Relaxed structures from a DFT study of an N vacancy near the interface of Si3N4 on GaN(1-100)

They can include metastable forms and reference structures, such as a clean host or a free molecule. Learned potentials proposed many of the starting structures, and made any amorphous part.

A periodic cell (Ga80H18N149Si50, charge -4, net moment 1 μB), relaxed in r2SCAN:
297
Lattice="12.7344 0 0 0 10.3688 0 -0.7444 -0.0573 24.4299" pbc="T T T"
Ga 4.704 2.389 0.417
N 4.743 4.315 0.399
Ga 7.779 2.586 0.464
Ga 10.97 2.439 0.56
N 1.416 9.508 0.604
Ga 1.507 2.556 0.664
N 10.808 4.439 0.738
N 1.18 4.506 0.659
N 7.701 4.59 0.676
N 10.845 9.669 0.683
N 4.773 9.564 0.843
Ga 10.845 7.698 0.943
Ga 1.31 7.557 0.972
Ga 4.511 7.599 0.984
Ga 7.692 7.674 0.972
N 7.782 9.617 0.975
N 3.135 1.746 1.452
N 9.347 1.935 1.537
Ga 12.565 10.314 1.515
N 6.274 1.937 1.57
N 12.555 1.89 1.563
Ga 3.051 10.225 1.608
Ga 9.358 0.001 1.731
Ga 6.032 5.046 1.684
Ga 9.265 5.119 1.735
Ga 12.46 5.098 1.729
Ga 6.218 0.017 1.782
N 2.903 6.981 1.87
N 6.114 7.005 1.855
N 9.279 7.064 1.878
N 12.397 7.076 1.878
Ga 2.885 4.945 2.565
Ga 3.029 2.622 3.21
Ga 6.173 2.576 3.444
Ga 9.339 2.563 3.444
Ga 12.537 2.562 3.44
N 12.51 9.739 3.417
N 6.227 4.49 3.522
N 9.295 4.496 3.545
N 12.367 4.485 3.547
N 2.971 9.691 3.476
Ga 2.924 7.722 3.644
Ga 6.134 7.766 3.618
Ga 9.302 7.758 3.644
Ga 12.451 7.791 3.633
N 6.174 9.727 3.584
N 9.354 9.718 3.551
N 1.413 1.94 4.345
Ga 4.523 5.235 4.32
Ga 1.38 0 4.368
Ga 4.537 0.002 4.421
Ga 10.961 -0.001 4.417
N 4.564 1.946 4.362
N 7.767 1.934 4.415
N 10.927 1.933 4.401
Ga 1.341 5.228 4.35
Ga 7.76 -0.001 4.464
Ga 7.728 5.165 4.456
Ga 10.866 5.159 4.469
N 7.719 7.12 4.539
N 10.873 7.117 4.551
N 1.277 7.232 4.557
N 4.574 7.23 4.555
Ga 1.389 2.606 6.177
Ga 4.555 2.62 6.189
Ga 10.928 2.583 6.247
N 4.554 4.566 6.238
Ga 7.744 2.595 6.253
N 7.726 4.541 6.306
N 10.889 4.531 6.319
N 1.351 4.553 6.252
Ga 1.341 7.81 6.34
Ga 4.547 7.816 6.342
Ga 7.713 7.772 6.341
Ga 10.898 7.765 6.349
N 7.747 9.727 6.292
N 10.947 9.723 6.271
N 1.373 9.764 6.254
N 4.538 9.771 6.286
Ga 2.957 5.193 7.143
Ga -0.199 0.012 7.182
Ga 2.947 0.043 7.173
Ga 6.142 0.033 7.156
Ga 9.348 -0.004 7.168
N 9.338 1.947 7.199
N -0.201 1.96 7.178
N 2.971 1.99 7.17
N 6.144 1.982 7.189
Ga 6.118 5.186 7.194
Ga 9.301 5.169 7.233
Ga 12.513 5.164 7.185
N 12.489 7.121 7.249
N 2.945 7.152 7.232
N 6.129 7.142 7.267
N 9.297 7.122 7.263
Ga -0.194 2.567 9.027
Ga 2.979 2.627 9.003
Ga 6.152 2.623 9.036
Ga 9.338 2.578 9.041
N -0.22 4.515 9.044
N 2.979 4.573 9.033
Ga 2.947 7.788 9.039
N -0.188 9.711 9.032
N 2.957 9.745 9.017
N 9.34 9.706 8.992
N 6.148 9.754 8.979
N 9.286 4.525 9.081
N 6.139 4.565 9.06
Ga -0.254 7.755 9.051
Ga 6.132 7.798 9.075
Ga 9.279 7.753 9.08
Ga 7.748 0.01 9.867
Ga 4.562 0.065 9.864
Ga 10.906 5.118 9.948
Ga 1.377 5.159 9.944
Ga 10.932 10.318 9.904
Ga 1.394 -0.014 9.984
N 1.417 1.939 9.982
N 10.945 1.901 9.969
N 4.549 2.021 9.997
N 7.75 1.969 9.992
Ga 4.565 5.204 9.995
Ga 7.699 5.179 10.036
N 1.346 7.12 9.953
N 10.881 7.071 9.956
N 4.53 7.157 9.989
N 7.689 7.131 10.055
N 7.752 9.709 11.646
N 4.611 9.807 11.649
Ga 1.292 7.758 11.745
N 10.944 9.609 11.697
Ga 10.97 2.478 11.814
Ga 1.465 2.55 11.816
Ga 7.794 2.62 11.841
Ga 4.555 2.7 11.847
N 10.899 4.421 11.763
N 1.403 4.497 11.785
Ga 10.829 7.666 11.765
Ga 4.486 7.847 11.775
N 7.655 4.572 11.91
N 4.605 4.65 11.881
Ga 7.644 7.782 11.896
N 1.43 9.714 11.86
Ga 6.22 0.078 12.547
N 6.167 1.999 12.645
N -0.308 6.984 12.648
Ga 9.354 10.165 12.617
N -0.093 1.873 12.747
Ga -0.236 4.98 12.703
N 2.85 7.128 12.713
Ga -0.231 10.271 12.739
Ga 3.132 -0.011 12.766
N 9.382 1.748 12.799
Ga 9.327 4.975 12.782
Ga 2.942 5.188 12.758
N 9.269 6.96 12.783
N 3.032 1.947 12.988
Ga 6.118 5.323 13.032
N 5.992 7.407 12.952
H 6.156 2.191 13.649
H 11.996 9.917 14.141
Si 2.67 8.007 14.231
N 3.838 9.196 14.164
N 8.968 9.22 14.217
Si -0.299 7.435 14.311
N 9.297 3.896 14.375
N -0.304 4.052 14.351
N 3.16 4.364 14.42
Si 5.452 8.577 14.36
N 6.369 9.997 14.383
Si 9.582 2.205 14.507
Si -0.101 2.391 14.451
Si 9.281 7.561 14.451
Si 2.91 2.673 14.642
N 1.056 8.46 14.635
N 6.023 5.007 14.997
N 10.883 7.537 14.986
N 11.17 1.794 15.129
Si 7.877 10.059 15.19
N 1.402 2.147 15.397
N 0.286 6.291 15.426
Si 4.476 4.43 15.519
N 8.428 6.336 15.506
H 11.175 0.875 15.554
N 8.587 1.244 15.636
N 2.883 7.152 15.684
N 4.273 2.659 15.797
N 5.578 7.589 15.76
Si 9.182 4.694 15.857
Si -0.354 4.824 15.851
Si 6.762 6.313 16.035
H 10.937 7.309 15.972
Si 1.282 7.441 16.095
H 7.333 3.522 16.473
N 10.78 4.857 16.51
N 7.693 9.058 16.55
Si 4.196 7.116 16.692
H 6.72 8.804 16.688
N 2.225 0.097 16.899
N 8.262 3.569 16.891
N 4.261 5.373 16.983
Si 1.616 1.744 17.139
H 1.594 4.841 17.107
N 0.65 4.489 17.231
Si 8.664 1.891 17.307
Si 4.424 2.235 17.459
N 0.803 8.005 17.573
H 9.911 9.768 17.573
N 6.615 6.249 17.891
Si 1.046 9.705 17.864
N 12.053 9.934 17.939
N 4.791 0.586 17.998
Si 8.54 9.466 17.954
N 2.851 2.502 18.135
Si 10.86 5.343 18.12
N 3.841 8.089 18.079
Si 3.435 9.832 18.101
N 5.628 3.28 18.212
Si 5.372 5.08 18.244
N 7.749 0.669 18.306
N 0.239 1.988 18.271
N 10.117 2.111 18.281
N 10.9 7.038 18.29
Si 12.09 8.196 18.473
Si 11.51 1.028 18.725
Si 0.378 3.692 18.734
H 2.33 6.188 18.834
Si 6.21 0.265 19.014
N 9.339 5.129 18.978
N 8.472 8.072 18.959
N 11.586 4.234 19.224
N 2.099 9.825 19.244
Si 6.871 7.495 19.274
Si 9.986 3.517 19.428
Si 9.545 6.835 19.405
Si 3.409 6.983 19.414
N 6.047 8.992 19.377
N 4.751 5.838 19.692
Si 5.821 2.752 19.89
Si 2.766 2.868 19.869
N 1.581 4.154 19.904
H 7.559 4.315 19.854
N -0.131 8.331 20.073
H 5.393 8.929 20.155
N 11.028 0.391 20.35
N 6.003 1.147 20.487
N 4.334 3.25 20.466
N 7.019 3.776 20.531
Si 1.5 8.903 20.536
N 2.821 7.791 20.822
N 9.478 2.811 20.93
N 2.16 1.794 21.031
H 12.061 3.409 21.045
N 10.013 6.885 21.006
N 6.91 7.198 20.985
Si 4.742 4.786 21.096
H 10.694 6.15 21.234
Si 11.878 9.459 21.173
H 6.771 6.249 21.293
N -0.606 2.465 21.397
H 2.88 1.244 21.49
Si 10.636 1.674 21.539
Si 1.719 4.946 21.489
N 0.696 9.754 21.799
Si 8.035 3.208 21.87
N 3.326 5.134 21.881
Si 0.937 2.27 22.14
Si 5.884 0.962 22.294
N 1.14 6.354 22.364
Si 9.796 7.802 22.4
Si 6.959 8.236 22.443
H 11.499 3.876 22.48
Si 2.604 7.399 22.537
N 10.996 9.025 22.544
N 1.147 3.871 22.637
N 5.617 4.895 22.58
N 8.53 9.012 22.615
N 5.753 9.533 22.637
N 8.449 4.587 22.824
N 11.409 4.841 22.782
N 7.113 2.075 22.88
N 2.676 9.137 23.098
N 10.155 1.299 23.171
N 4.429 1.175 23.273
Si 4.093 5.211 23.432
Si 1.194 10.037 23.4
Si 9.851 10.003 23.389
N 0.929 1.339 23.543
Si 0.294 5.141 23.476
Si 6.996 5.308 23.506
Si 4.191 9.839 23.538
Si 9.942 5.127 23.58
N 6.909 7.008 23.641
N 9.891 6.794 23.736
N 3.741 6.854 23.683
H -0.01 6.732 24.125
H 6.98 9.821 24.422

A periodic cell (Ga80H18N149Si50, charge -3), relaxed in r2SCAN:
297
Lattice="12.7344 0 0 0 10.3688 0 -0.7444 -0.0573 24.4299" pbc="T T T"
Ga 4.696 2.381 0.406
N 4.618 4.39 0.428
Ga 7.783 2.585 0.467
Ga 10.955 2.439 0.555
Ga 1.469 2.492 0.65
N 1.417 9.537 0.589
N 1.274 4.533 0.671
N 7.682 4.599 0.704
N 10.842 9.678 0.682
N 10.837 4.454 0.771
N 4.764 9.611 0.834
Ga 1.303 7.609 0.941
Ga 10.845 7.711 0.947
Ga 4.534 7.665 0.956
Ga 7.705 7.7 0.974
N 7.776 9.641 0.975
N 3.122 1.799 1.47
N 9.341 1.945 1.536
Ga 12.552 10.313 1.525
N 12.55 1.9 1.56
N 6.252 1.971 1.563
Ga 3.044 10.265 1.608
Ga 9.358 0.008 1.74
Ga 3.009 4.864 1.698
Ga 6.054 5.093 1.709
Ga 12.486 5.122 1.742
Ga 6.216 0.039 1.792
Ga 9.273 5.132 1.759
N 2.914 6.958 1.796
N 6.11 7.039 1.844
N 9.283 7.074 1.88
N 12.418 7.088 1.862
Ga 3.004 2.726 3.238
N 2.966 9.685 3.449
N 12.523 9.724 3.418
Ga 6.138 2.599 3.451
Ga 9.332 2.569 3.452
Ga 12.556 2.573 3.451
N 6.026 4.531 3.548
N 9.296 4.508 3.566
N 12.582 4.518 3.569
Ga 2.926 7.721 3.587
Ga 6.114 7.758 3.626
Ga 12.479 7.763 3.637
N 6.151 9.733 3.586
N 9.351 9.721 3.556
Ga 9.305 7.753 3.656
N 1.436 1.972 4.346
Ga 1.387 0.013 4.364
Ga 4.515 0.025 4.415
Ga 10.967 -0.002 4.418
N 10.939 1.947 4.388
N 4.522 1.989 4.359
N 7.74 1.951 4.402
Ga 7.749 0.004 4.464
Ga 10.948 5.149 4.466
Ga 1.601 5.165 4.53
Ga 4.268 5.206 4.478
Ga 7.658 5.16 4.46
N 7.703 7.115 4.529
N 10.893 7.106 4.54
N 1.328 7.152 4.518
N 4.531 7.173 4.517
Ga 1.388 2.586 6.222
Ga 4.548 2.605 6.229
N 1.374 9.735 6.234
Ga 7.735 2.588 6.26
Ga 10.932 2.571 6.255
N 4.553 4.54 6.343
N 7.712 4.533 6.3
N 10.902 4.52 6.31
Ga 1.355 7.777 6.322
Ga 4.534 7.793 6.325
Ga 7.709 7.767 6.339
Ga 10.9 7.757 6.345
N 7.743 9.722 6.284
N 10.945 9.715 6.264
N 4.533 9.753 6.262
N 1.348 4.518 6.386
Ga -0.198 -0.012 7.181
Ga 2.944 0.013 7.178
Ga 6.136 0.014 7.155
Ga 9.346 -0.012 7.165
N -0.204 1.934 7.189
N 9.335 1.94 7.193
N 2.969 1.958 7.194
N 6.14 1.963 7.197
Ga 2.96 5.168 7.248
Ga 6.13 5.181 7.23
Ga 9.301 5.159 7.219
Ga 12.495 5.155 7.23
N 2.947 7.132 7.241
N 12.495 7.114 7.238
N 6.121 7.138 7.256
N 9.296 7.113 7.251
Ga -0.198 2.554 9.042
Ga 2.978 2.605 9.031
Ga 6.152 2.612 9.049
Ga 9.337 2.569 9.042
Ga -0.251 7.745 9.049
Ga 2.946 7.777 9.05
N -0.187 9.699 9.033
N 2.955 9.731 9.021
N 6.144 9.744 8.977
N 9.337 9.696 8.987
N -0.231 4.503 9.077
N 9.284 4.517 9.073
N 2.982 4.551 9.104
N 6.144 4.554 9.085
Ga 9.277 7.742 9.075
Ga 6.128 7.789 9.074
Ga 7.748 0 9.866
Ga 4.561 0.054 9.869
Ga 10.929 10.307 9.903
N 1.413 1.925 9.999
N 10.939 1.89 9.975
N 4.552 2.009 10.015
N 7.752 1.96 9.998
Ga 1.366 5.147 9.975
Ga 10.895 5.109 9.961
Ga 4.575 5.194 10.027
Ga 7.706 5.172 10.045
N 1.344 7.108 9.958
N 4.531 7.147 9.994
N 10.88 7.063 9.952
Ga 1.391 10.343 9.991
N 7.688 7.123 10.051
N 7.751 9.701 11.645
Ga 1.29 7.752 11.749
N 10.942 9.602 11.695
N 4.611 9.798 11.652
Ga 1.459 2.541 11.831
Ga 10.967 2.471 11.82
Ga 7.794 2.613 11.848
N 10.891 4.414 11.774
N 1.399 4.487 11.809
Ga 10.826 7.66 11.762
Ga 4.486 7.84 11.78
Ga 4.56 2.691 11.864
N 4.608 4.64 11.906
N 7.655 4.566 11.919
Ga 7.644 7.775 11.894
N 1.43 9.707 11.866
Ga 6.221 0.071 12.547
N -0.31 6.979 12.649
Ga 9.352 10.16 12.616
N 6.17 1.991 12.656
Ga -0.244 4.975 12.713
N 2.85 7.121 12.716
Ga -0.235 10.262 12.742
Ga 3.132 -0.017 12.769
N 9.378 1.743 12.802
N -0.097 1.863 12.757
Ga 9.325 4.971 12.792
Ga 2.939 5.183 12.771
N 9.267 6.956 12.784
N 3.033 1.942 12.994
Ga 6.121 5.316 13.042
N 5.994 7.396 12.953
H 6.164 2.177 13.661
H 11.984 9.901 14.141
Si 2.67 8.002 14.232
N 3.839 9.19 14.165
N 8.97 9.219 14.218
Si -0.302 7.435 14.31
N 9.295 3.891 14.382
N -0.312 4.046 14.357
N 3.158 4.361 14.432
Si 5.453 8.571 14.359
N 6.369 9.991 14.382
Si 9.58 2.201 14.511
Si -0.106 2.386 14.458
Si 9.281 7.56 14.45
Si 2.91 2.67 14.646
N 1.057 8.459 14.635
N 6.025 5.004 15.003
N 10.882 7.535 14.987
N 11.166 1.786 15.137
Si 7.875 10.056 15.189
N 1.401 2.149 15.401
N 0.284 6.29 15.424
H 11.169 0.86 15.548
Si 4.478 4.428 15.524
N 8.43 6.335 15.507
N 8.582 1.242 15.637
N 2.882 7.147 15.686
N 4.278 2.656 15.801
N 5.579 7.586 15.761
Si 9.181 4.692 15.861
Si -0.357 4.824 15.852
Si 6.765 6.314 16.034
H 10.935 7.297 15.971
Si 1.28 7.438 16.092
H 7.332 3.524 16.472
N 10.78 4.856 16.515
N 7.692 9.056 16.551
Si 4.197 7.116 16.689
H 6.718 8.801 16.689
N 2.232 0.102 16.892
N 8.258 3.569 16.897
N 4.264 5.373 16.988
Si 1.62 1.749 17.137
H 1.593 4.852 17.107
N 0.649 4.499 17.233
Si 8.66 1.891 17.303
Si 4.43 2.235 17.461
N 0.803 8.009 17.57
H 9.913 9.768 17.573
Si 1.046 9.71 17.849
N 6.621 6.252 17.894
N 12.053 9.942 17.931
N 4.793 0.588 18.008
Si 8.54 9.467 17.95
N 2.856 2.507 18.136
Si 10.862 5.346 18.122
N 3.846 8.093 18.078
Si 3.436 9.835 18.096
N 5.632 3.283 18.221
Si 5.379 5.085 18.244
N 7.751 0.669 18.309
N 0.241 1.996 18.27
N 10.114 2.116 18.278
N 10.901 7.04 18.293
Si 12.087 8.204 18.463
Si 11.509 1.038 18.711
Si 0.376 3.698 18.727
H 2.337 6.189 18.84
Si 6.215 0.266 19.017
N 9.338 5.134 18.978
N 8.471 8.076 18.962
N 11.584 4.233 19.232
N 2.095 9.836 19.233
Si 6.871 7.499 19.274
Si 9.977 3.52 19.418
Si 9.544 6.84 19.4
Si 3.419 6.987 19.408
N 6.049 8.995 19.392
N 4.762 5.841 19.695
Si 5.818 2.759 19.893
Si 2.769 2.875 19.862
N 1.582 4.161 19.902
H 7.541 4.332 19.871
N -0.14 8.34 20.067
H 5.366 8.928 20.144
N 11.036 0.415 20.347
N 6.017 1.158 20.489
N 4.332 3.252 20.48
Si 1.492 8.911 20.515
N 6.992 3.813 20.559
N 2.824 7.811 20.808
N 9.463 2.823 20.927
N 2.14 1.803 21.014
H 12.05 3.406 21.001
N 9.996 6.878 21.01
N 6.9 7.202 20.99
Si 4.771 4.788 21.097
H 10.687 6.152 21.226
Si 11.873 9.473 21.163
H 6.92 6.238 21.285
H 2.835 1.206 21.447
N -0.625 2.501 21.446
Si 10.626 1.686 21.538
Si 1.736 4.963 21.469
N 0.695 9.757 21.788
Si 8.033 3.22 21.88
N 3.342 5.17 21.861
Si 0.937 2.297 22.131
Si 5.893 0.978 22.286
N 1.154 6.374 22.349
Si 9.793 7.806 22.398
Si 6.952 8.242 22.441
H 11.529 3.875 22.494
Si 2.61 7.435 22.512
N 10.991 9.034 22.535
N 1.174 3.896 22.638
N 5.602 4.87 22.631
N 8.525 9.014 22.622
N 5.751 9.55 22.637
N 11.43 4.83 22.837
N 7.115 2.086 22.885
N 8.45 4.588 22.86
N 2.682 9.163 23.086
N 10.147 1.304 23.169
N 4.43 1.204 23.262
Si 0.314 5.179 23.445
Si 4.084 5.261 23.408
Si 1.196 10.047 23.379
Si 9.844 10.008 23.385
N 0.938 1.35 23.524
Si 6.993 5.318 23.53
Si 4.193 9.869 23.524
Si 9.951 5.138 23.603
N 6.903 7.016 23.647
N 9.898 6.803 23.74
N 3.743 6.894 23.668
H -0.01 6.727 24.116
H 6.978 9.847 24.422

A periodic cell (Ga80H18N149Si50, charge -3), relaxed in r2SCAN:
297
Lattice="12.7344 0 0 0 10.3688 0 -0.7444 -0.0573 24.4299" pbc="T T T"
Ga 4.694 2.386 0.416
N 4.663 4.366 0.382
Ga 7.781 2.594 0.471
Ga 10.966 2.441 0.568
N 1.405 9.555 0.59
Ga 1.502 2.526 0.681
N 1.313 4.553 0.7
N 7.69 4.603 0.696
N 10.843 9.677 0.688
N 10.844 4.449 0.769
N 4.769 9.619 0.838
Ga 1.29 7.626 0.932
Ga 4.534 7.673 0.953
Ga 7.705 7.695 0.975
Ga 10.847 7.706 0.951
N 7.779 9.637 0.98
N 3.132 1.803 1.5
N 9.344 1.943 1.544
Ga 12.554 10.318 1.528
N 12.555 1.9 1.571
N 6.261 1.967 1.567
Ga 3.042 10.272 1.621
Ga 9.358 0.006 1.741
Ga 6.036 5.087 1.713
Ga 12.507 5.11 1.746
Ga 6.219 0.042 1.792
Ga 3.13 4.923 1.817
Ga 9.277 5.125 1.754
N 2.897 7.034 1.774
N 6.113 7.041 1.844
N 9.284 7.068 1.881
N 12.413 7.078 1.861
Ga 2.91 2.752 3.292
N 12.506 9.696 3.418
Ga 6.131 2.593 3.452
Ga 9.325 2.565 3.455
Ga 12.544 2.557 3.463
N 6.118 4.511 3.548
N 2.953 9.684 3.465
N 9.309 4.5 3.565
N 12.535 4.496 3.57
Ga 2.924 7.714 3.583
Ga 12.484 7.734 3.637
Ga 6.119 7.765 3.621
N 6.151 9.74 3.589
N 9.347 9.714 3.559
Ga 9.308 7.747 3.653
Ga 4.292 5.226 4.317
Ga 4.504 0.027 4.412
N 1.358 1.886 4.407
N 7.739 1.94 4.413
N 10.918 1.93 4.4
N 4.509 1.987 4.361
Ga 1.363 10.335 4.38
Ga 10.964 10.352 4.416
Ga 7.747 -0.001 4.464
Ga 1.619 5.066 4.486
Ga 10.941 5.139 4.465
Ga 7.687 5.155 4.459
N 1.331 7.111 4.513
N 7.71 7.114 4.532
N 10.889 7.095 4.546
N 4.543 7.206 4.517
Ga 1.37 2.564 6.231
Ga 4.538 2.616 6.208
Ga 7.73 2.586 6.256
Ga 10.925 2.56 6.256
N 4.551 4.547 6.287
N 7.718 4.531 6.308
N 10.895 4.508 6.319
Ga 1.355 7.738 6.308
Ga 10.899 7.745 6.343
Ga 4.533 7.789 6.316
Ga 7.707 7.762 6.335
N 1.367 9.697 6.256
N 7.739 9.717 6.29
N 10.939 9.704 6.271
N 4.529 9.753 6.269
N 1.339 4.495 6.396
Ga 6.129 0.016 7.149
Ga 2.938 0.003 7.171
N 2.965 1.948 7.196
N 9.326 1.934 7.201
N 12.512 1.917 7.211
N 6.134 1.964 7.198
Ga 12.494 5.141 7.224
Ga 2.967 5.156 7.202
Ga 6.113 5.175 7.199
Ga 9.3 5.154 7.221
N 2.95 7.12 7.239
N 12.49 7.099 7.243
Ga -0.201 10.341 7.182
Ga 9.342 10.351 7.164
N 6.12 7.135 7.257
N 9.294 7.108 7.257
Ga -0.206 2.55 9.046
Ga 2.974 2.604 9.018
Ga 6.146 2.614 9.04
Ga 9.332 2.567 9.041
Ga -0.253 7.737 9.045
Ga 2.944 7.769 9.038
N -0.193 9.692 9.041
N 2.953 9.725 9.023
N 6.142 9.744 8.977
N 9.334 9.695 8.991
N -0.237 4.497 9.083
N 2.982 4.548 9.087
N 9.282 4.514 9.08
N 6.14 4.555 9.072
Ga 9.275 7.74 9.073
Ga 6.125 7.787 9.066
Ga 7.744 0 9.864
Ga 4.558 0.051 9.863
Ga 10.925 10.304 9.905
N 1.41 1.922 9.998
N 10.931 1.886 9.982
N 4.547 2.007 10.012
N 7.745 1.961 9.998
Ga 1.369 5.143 9.96
Ga 10.892 5.108 9.962
Ga 4.571 5.191 10.011
Ga 7.698 5.17 10.036
N 1.343 7.104 9.956
N 4.529 7.144 9.99
N 7.685 7.122 10.049
N 10.876 7.062 9.954
Ga 1.389 10.338 9.986
N 7.75 9.702 11.643
N 4.61 9.797 11.647
Ga 1.291 7.748 11.745
N 10.939 9.601 11.699
Ga 1.452 2.539 11.826
Ga 10.963 2.471 11.822
Ga 7.787 2.613 11.847
N 10.887 4.413 11.775
N 1.399 4.484 11.8
Ga 10.826 7.659 11.762
Ga 4.484 7.838 11.773
Ga 4.56 2.689 11.857
N 4.606 4.637 11.894
N 7.652 4.565 11.914
Ga 7.643 7.776 11.889
N 1.426 9.705 11.863
Ga 6.218 0.069 12.544
N -0.309 6.975 12.642
Ga 9.35 10.16 12.618
N 6.166 1.988 12.654
Ga -0.243 4.972 12.71
N 2.851 7.119 12.709
Ga -0.236 10.26 12.745
Ga 3.131 -0.02 12.762
N 9.372 1.747 12.797
N -0.102 1.863 12.753
Ga 9.322 4.973 12.793
Ga 2.938 5.181 12.763
N 9.265 6.957 12.777
N 5.994 7.39 12.942
N 3.029 1.942 12.98
Ga 6.116 5.312 13.035
H 6.157 2.173 13.659
H 11.981 9.907 14.143
Si 2.668 7.999 14.228
N 3.837 9.188 14.155
N 8.966 9.218 14.217
Si -0.299 7.43 14.305
N 9.293 3.893 14.379
N -0.312 4.048 14.354
N 3.158 4.36 14.421
Si 9.28 7.559 14.447
Si 5.45 8.569 14.355
N 6.367 9.988 14.376
Si 9.575 2.203 14.51
Si -0.108 2.388 14.457
Si 2.908 2.67 14.641
N 1.056 8.458 14.626
N 6.022 5.005 14.988
N 10.882 7.531 14.976
N 11.163 1.788 15.13
Si 7.873 10.056 15.19
N 1.4 2.147 15.394
N 0.287 6.29 15.421
Si 4.477 4.427 15.517
N 8.428 6.335 15.496
H 11.166 0.869 15.557
N 8.579 1.243 15.634
N 2.88 7.148 15.681
N 4.275 2.655 15.793
N 5.574 7.583 15.75
Si 9.182 4.693 15.86
Si -0.356 4.825 15.853
Si 6.765 6.316 16.028
H 10.936 7.307 15.964
Si 1.279 7.442 16.093
H 7.333 3.523 16.475
N 10.78 4.861 16.513
N 7.686 9.055 16.55
Si 4.195 7.116 16.687
H 6.711 8.81 16.693
N 2.229 0.103 16.889
N 8.262 3.569 16.893
N 4.265 5.372 16.98
Si 1.621 1.751 17.139
H 1.596 4.849 17.104
N 0.652 4.496 17.23
Si 8.663 1.891 17.307
Si 4.43 2.237 17.458
N 0.803 8.012 17.569
H 9.91 9.765 17.565
N 6.624 6.252 17.877
Si 1.047 9.713 17.854
N 12.053 9.942 17.936
N 4.795 0.591 17.999
Si 8.539 9.465 17.951
N 2.857 2.511 18.132
Si 10.861 5.349 18.123
N 3.844 8.095 18.071
Si 3.437 9.839 18.094
N 5.637 3.284 18.209
Si 5.384 5.085 18.235
N 7.751 0.668 18.305
N 0.243 1.997 18.27
N 10.116 2.116 18.28
N 10.904 7.043 18.296
Si 12.091 8.205 18.473
Si 11.513 1.038 18.721
Si 0.381 3.701 18.732
H 2.348 6.19 18.852
Si 6.213 0.268 19.017
N 9.34 5.135 18.979
N 8.471 8.074 18.959
N 11.587 4.237 19.228
N 2.099 9.842 19.233
Si 6.869 7.498 19.275
Si 9.984 3.521 19.425
Si 9.546 6.841 19.407
Si 3.428 6.998 19.415
N 6.046 8.995 19.384
N 4.782 5.857 19.685
Si 5.829 2.761 19.887
Si 2.773 2.883 19.864
N 1.585 4.168 19.902
H 7.561 4.33 19.864
N -0.129 8.346 20.074
H 5.387 8.933 20.158
N 11.042 0.418 20.355
N 6.016 1.159 20.487
N 4.343 3.264 20.463
N 7.013 3.801 20.545
Si 1.503 8.925 20.527
N 2.837 7.825 20.813
N 9.479 2.825 20.933
N 2.16 1.814 21.025
H 12.06 3.42 21.027
N 10.013 6.887 21.011
N 6.914 7.209 20.991
Si 4.779 4.797 21.085
H 10.708 6.165 21.227
Si 11.882 9.478 21.173
H 6.838 6.253 21.298
N -0.606 2.502 21.442
H 2.869 1.244 21.473
Si 10.643 1.692 21.549
Si 1.743 4.974 21.476
N 3.353 5.18 21.848
N 0.702 9.775 21.794
Si 8.043 3.222 21.881
Si 0.953 2.308 22.144
Si 5.895 0.982 22.292
N 1.17 6.384 22.361
Si 9.8 7.809 22.403
Si 6.962 8.249 22.446
H 11.552 3.879 22.517
Si 2.623 7.442 22.521
N 11 9.037 22.542
N 1.187 3.907 22.644
N 5.627 4.892 22.599
N 8.535 9.02 22.622
N 5.758 9.554 22.641
N 11.451 4.836 22.848
N 7.121 2.09 22.886
N 8.465 4.589 22.854
N 2.682 9.167 23.096
N 10.16 1.309 23.179
N 4.433 1.207 23.264
Si 4.106 5.261 23.394
Si 9.853 10.012 23.392
Si 1.2 10.065 23.391
N 0.955 1.37 23.541
Si 0.337 5.186 23.474
Si 7.008 5.321 23.523
Si 4.196 9.875 23.531
Si 9.965 5.137 23.605
N 6.916 7.02 23.646
N 9.901 6.803 23.741
N 3.767 6.896 23.663
H -0.024 6.737 24.113
H 6.979 9.844 24.427
